The (010) surface of Rb3BAs2 (space group C2/c) was studied in DFT-r2SCAN, where its E_surf equals 0.22 J/m2.

Within r²SCAN+rVV10, Cd₃SiO₅(001) (space group P4/nmm) is found to have an E_surf of 1.41 J/m2.